(100)-oriented MoGeSi surface [P4/nmm], 13.6 Å slab; optB88-vdW; WF: 4.82 eV